amorphous CaHfO3 deposited on GaN by r²SCAN with hybrid band edges (remark: a learned potential made the glass; this method failed a lab check: barrier for electrons) -> conduction band discontinuity (insulator relative to the semiconductor) 1.641 eV
PdCoO2/diamond(110) Schottky contact by r²SCAN with HSE06 band edges (remark: this method failed its lab check) -> electron Schottky barrier 3.46 eV, hole Schottky barrier 1.84 eV
La3Sn7 on Si(001) by r²SCAN with HSE06 band edges (remark: this method failed its lab check) -> electron Schottky barrier 0.31 eV, hole Schottky barrier 0.81 eV
P6/mmm LaCu2(0001)/Pca2_1 HfO2(100) interface by r²SCAN+rVV10 with HSE06 band edges (remark: this method failed a lab check: a barrier's change between two metals on one substrate) -> electron Schottky barrier 1.11 eV, hole Schottky barrier 4.93 eV
TiAl(101) deposited on AlF3(11−20) by r²SCAN+rVV10 with HSE06 band edges -> electron Schottky barrier 2.75 eV
1L PtSe2 on a ZrSiS electrode by r²SCAN+rVV10 with HSE06 band edges (remark: this method failed a lab check: a barrier's change between two contacts, against spectra) -> electron Schottky barrier 0.827 eV, hole Schottky barrier 0.914 eV
1L PdSe2 on a TiN(110) electrode by r²SCAN+rVV10 with HSE06 band edges (remark: the sheet didn't stay whole; this method failed a lab check: a barrier's change between two contacts, against spectra) -> electron Schottky barrier 0.719 eV, hole Schottky barrier 1.526 eV
MoB/CdSe(10-10) Schottky contact by r²SCAN with HSE06 band edges (remark: this method failed its lab check) -> electron Schottky barrier -0.10 eV, hole Schottky barrier 1.52 eV
Ti5Si3/InGaAs2(110) Schottky contact by r²SCAN with HSE06 band edges (remark: this method failed a lab check: a barrier's change between two contacts on one III–V crystal; this method failed a lab check: a barrier's change between two nitrides or other such compounds on Si or Ge) -> electron Schottky barrier -0.38 eV, hole Schottky barrier 0.89 eV
Bi on ZnSe(001) by r²SCAN with HSE06 band edges (remark: this method failed a lab check: a barrier's change between two contacts on one III–V crystal; this method failed a lab check: a barrier's change between two nitrides or other such compounds on Si or Ge) -> electron Schottky barrier 1.30 eV, hole Schottky barrier 0.99 eV [measured: Bi on ZnSe: Schottky barrier for electrons = 1.14 eV (300 K, n-type, highest reported value)]
Mo3Si on Si(001), with segregated B by r²SCAN with HSE06 band edges (remark: this method failed its lab check) -> electron Schottky barrier 0.53 eV, hole Schottky barrier 0.59 eV
P4/mmm MnPt(110) on P63/mmc GaS(0001) by r²SCAN+rVV10 with HSE06 band edges (remark: this method failed a lab check: a barrier's change between two metals on one substrate) -> electron Schottky barrier 0.45 eV, hole Schottky barrier 1.83 eV
CuAu(101) deposited on corundum-type Al2O3(11−20) by r²SCAN+rVV10 with HSE06 band edges -> electron Schottky barrier 3.51 eV
Fm-3m Cu(100) on Pm-3m RbGeI3(100) by r²SCAN+rVV10 with HSE06 band edges (remark: this method failed a lab check: a barrier's change between two metals on one substrate) -> electron Schottky barrier 0.34 eV, hole Schottky barrier 0.02 eV
Rh(001) deposited on α-silicon nitride-type Si3N4(0001) by r²SCAN+rVV10 with HSE06 band edges -> electron Schottky barrier 3.99 eV
amorphous Si0.6Hf0.4O2 deposited on Ga2AsP by r²SCAN with hybrid band edges (remark: a learned potential made the glass; this method failed its lab check) -> conduction band discontinuity (insulator relative to the semiconductor) 2.679 eV, valence band discontinuity (barrier for holes) 3.487 eV
NiSi2/Si(001) Schottky contact, with Mg segregation by r²SCAN with HSE06 band edges (remark: this method failed its lab check) -> electron Schottky barrier 0.36 eV, hole Schottky barrier 0.76 eV
I41md NbAs(001) on P41212 SiO2(001) by r²SCAN+rVV10 with HSE06 band edges (remark: this method failed a lab check: a barrier's change between two metals on one substrate) -> electron Schottky barrier 3.18 eV, hole Schottky barrier 4.38 eV
P6_3/mmc Be(10-10)/C2/c Rb2PaF7(001) interface by r²SCAN+rVV10 with HSE06 band edges (remark: this method failed a lab check: a barrier's change between two metals on one substrate) -> electron Schottky barrier 0.29 eV, hole Schottky barrier 5.63 eV
TaRu/ZnTe(110) Schottky contact by r²SCAN with HSE06 band edges (remark: this method failed its lab check) -> electron Schottky barrier 0.95 eV, hole Schottky barrier 1.01 eV
P6_3/mmc Ta2AlC(0001)/I222 Ag2BaSnS4(010) interface by r²SCAN+rVV10 with HSE06 band edges (remark: this method failed a lab check: a barrier's change between two metals on one substrate) -> electron Schottky barrier 0.98 eV, hole Schottky barrier 0.34 eV
Gd3Si5 on Si(110), with segregated P by r²SCAN with HSE06 band edges (remark: this method failed its lab check; 4f levels left out) -> electron Schottky barrier 0.22 eV, hole Schottky barrier 0.90 eV
1L GeSe on an Ir(110) electrode by r²SCAN+rVV10 with HSE06 band edges (remark: the sheet didn't stay whole; this method failed a lab check: a barrier's change between two contacts, against spectra) -> electron Schottky barrier 1.092 eV, hole Schottky barrier 0.778 eV
LaPt5/Ga2AsSb(110) Schottky contact by r²SCAN with HSE06 band edges (remark: this method failed its lab check) -> electron Schottky barrier 0.25 eV, hole Schottky barrier 0.16 eV
RhPb2/AlGaN2(000-1) Schottky contact by r²SCAN with HSE06 band edges (remark: this method failed its lab check) -> electron Schottky barrier 2.84 eV, hole Schottky barrier 1.35 eV
Pd/N-terminated diamond(001) Schottky contact by r²SCAN with HSE06 band edges (remark: this method failed its lab check) -> electron Schottky barrier 3.30 eV, hole Schottky barrier 2.00 eV
Mg2Au/3C-SiC(110) Schottky contact by r²SCAN with HSE06 band edges (remark: this method failed its lab check) -> electron Schottky barrier 0.82 eV, hole Schottky barrier 1.40 eV
Cmcm YGe(111)/Pnma Sb2S3(100) interface by r²SCAN+rVV10 with HSE06 band edges (remark: this method failed a lab check: a barrier's change between two metals on one substrate) -> electron Schottky barrier 0.47 eV, hole Schottky barrier 1.32 eV
Fm-3m ZrN(100) on P63mc ZnO(10-10) by r²SCAN+rVV10 with HSE06 band edges (remark: this method failed a lab check: a barrier's change between two metals on one substrate) -> electron Schottky barrier -0.15 eV, hole Schottky barrier 2.67 eV
R32 Ni3Se2(10-11)/Fm-3m SnF3(100) interface by r²SCAN+rVV10 with HSE06 band edges (remark: this method failed a lab check: a barrier's change between two metals on one substrate) -> electron Schottky barrier 1.06 eV, hole Schottky barrier 2.91 eV
amorphous Al0.6Mg0.4O1.11N0.12 on GaN by r²SCAN with hybrid band edges (remark: a learned potential made the glass; this method failed a lab check: barrier for electrons) -> conduction band discontinuity (insulator relative to the semiconductor) 1.756 eV
Ba(110) deposited on ThO2(111) by r²SCAN+rVV10 with HSE06 band edges -> electron Schottky barrier 1.05 eV